Computed values

Calculations on Ba3Ca3AsP5 [#146] with HSE06 yield a G_Hill of 27.87 GPa, an E_VRH of 69.46 GPa, an enthalpy of mixing ΔH_mix from the P-6m2 end members BaCaAs2 and BaCaP2 of 3.770 meV per atom, a polycrystalline Poisson's ratio ν (Hill average) of 0.246, a speed of sound (longitudinal, polycrystalline) of 4.801 km/s and a transverse elastic wave velocity in the polycrystal of 2.787 km/s.
Calculations on LaRhPdSi2 [#119] with SevenNet-l3i5 (machine-learned potential) yield a G_Hill of 38.50 GPa, an E_VRH of 104.7 GPa, a second-order elastic constant C11 of 172.6 GPa, a second-order elastic constant C12 of 93.46 GPa, a second-order elastic constant C13 of 104.3 GPa and a second-order elastic constant C33 of 170.4 GPa.
With MACE-MPA-0 (machine-learned potential), we obtain for Sc4CTeS [Imma] a G_Hill of 28.45 GPa, an E_VRH of 70.91 GPa, a maximum zone-centre phonon frequency ω_max of the modelled cell of 479.0 cm^-1, a polycrystalline Poisson's ratio ν (Hill average) of 0.246, a speed of sound (longitudinal, polycrystalline) of 4.778 km/s and a transverse elastic wave velocity in the polycrystal of 2.773 km/s.
With PET-MAD-S 1.6 (machine-learned potential), we obtain for ordered Mo1.5W0.5Sb3 [#8] a G_Hill of 57.20 GPa, an E_VRH of 142.2 GPa, a maximum zone-centre phonon frequency ω_max of the modelled cell of 261.8 cm^-1, an enthalpy of mixing ΔH_mix from the C2/m end members Mo2Sb3 and W2Sb3 of 0.003 meV per atom, a polycrystalline Poisson's ratio ν (Hill average) of 0.243 and a speed of sound (longitudinal, polycrystalline) of 4.247 km/s.
With PET-OMat-S (machine-learned potential), we obtain for ZrAuAl2 [#63] a G_Hill of 51.64 GPa, an E_VRH of 135.3 GPa, a polycrystalline Poisson's ratio ν (Hill average) of 0.309, a speed of sound (longitudinal, polycrystalline) of 4.874 km/s, a transverse elastic wave velocity in the polycrystal of 2.560 km/s and a Debye temperature from elastic wave velocities of 325.1 K.
With PBEsol, we obtain for ordered In0.8Al0.2Sb [#119] a G_Hill of 21.81 GPa, an E_VRH of 56.20 GPa, a second-order elastic constant C11 of 77.83 GPa, a second-order elastic constant C12 of 21.40 GPa, a second-order elastic constant C13 of 34.43 GPa and a second-order elastic constant C33 of 62.50 GPa.
With PBEsol, we obtain for Ga4Al2P3Sb3 [#8] a G_Hill of 37.87 GPa, an E_VRH of 95.22 GPa, a polycrystalline Poisson's ratio ν (Hill average) of 0.257 and a Vickers hardness (empirical model) of 5.718 GPa.
With PET-OMAD-S+D3(BJ) (machine-learned potential), we obtain for BiI2Br [#1] a G_Hill of 7.60 GPa, an E_VRH of 19.62 GPa, a maximum zone-centre phonon frequency ω_max of the modelled cell of 151.5 cm^-1, an enthalpy of mixing ΔH_mix from the R-3 end members BiBr3 and BiI3 of 2.783 meV per atom and a polycrystalline Poisson's ratio ν (Hill average) of 0.291.
Calculations on InGa4P2N2Sb [Imm2] with PET-OMat-S (machine-learned potential) yield a G_Hill of 41.61 GPa, an E_VRH of 106.8 GPa, a maximum zone-centre phonon frequency ω_max of the modelled cell of 511.9 cm^-1, a polycrystalline Poisson's ratio ν (Hill average) of 0.283, a speed of sound (longitudinal, polycrystalline) of 5.091 km/s and a transverse elastic wave velocity in the polycrystal of 2.799 km/s.
Calculations on AsNO [Cc] with PBEsol yield a G_Hill of 24.74 GPa, an E_VRH of 61.33 GPa, a polycrystalline Poisson's ratio ν (Hill average) of 0.239, a speed of sound (longitudinal, polycrystalline) of 4.340 km/s, a transverse elastic wave velocity in the polycrystal of 2.541 km/s and a Debye temperature from elastic wave velocities of 338.9 K.
Calculations on Al2Se2Te [#109] with PET-OMAD-S+D3(BJ) (machine-learned potential) yield a G_Hill of 18.67 GPa, an E_VRH of 45.36 GPa, a second-order elastic constant C11 of 61.21 GPa, a second-order elastic constant C12 of 6.81 GPa, a second-order elastic constant C13 of 16.79 GPa and a second-order elastic constant C33 of 37.62 GPa.
Calculations on Pd7PtSn [#42] with SevenNet-l3i5 (machine-learned potential) yield a G_Hill of 43.99 GPa, an E_VRH of 121.2 GPa, a maximum zone-centre phonon frequency ω_max of the modelled cell of 168.9 cm^-1, an enthalpy of mixing ΔH_mix from the I4/mmm end members Pd8Sn and Pt8Sn of -9.082 meV per atom, a polycrystalline Poisson's ratio ν (Hill average) of 0.378 and a speed of sound (longitudinal, polycrystalline) of 4.286 km/s.